Computed values

manganese iron zinc nitride (MnFe2ZnN) (No. 123) by PBEsol+DMFT → maximum long-time d-shell magnetic moment in the paramagnetic phase 2.991 μ_B, max. d-shell μ_inst 3.278 μ_B
Hf-Fe-Pt-Al compound HfFePtAl (No. 216) by PBEsol+DMFT → maximum long-time d-shell magnetic moment in the paramagnetic phase 1.181 μ_B, max. d-shell μ_inst 1.933 μ_B